According to r²SCAN and r²SCAN+rVV10, Ga₄Sb₃As (space group I4̄2m) has a high-frequency dielectric constant of 14.5, an ionic part of the relative permittivity of 1.38, a refractive index (RI) of 3.81, an optical birefringence of 0.015, a sub-bandgap reflectance of 0.342 and an αe of 42.0 Å³ per formula unit. As measured, GaAs0.25Sb0.75 (alloy) has an electronic permittivity of 12.1 (film, 77 K, spectral thermal emittance). According to r²SCAN and HSE06, Ag2SnF8 (space group C2/m) has a high-frequency dielectric constant of 2.72, an ionic part of the relative permittivity of 4.05, a refractive index (RI) of 1.65, an optical birefringence of 0.222, a sub-bandgap reflectance of 0.060 and an αe of 13.4 Å³ per formula unit.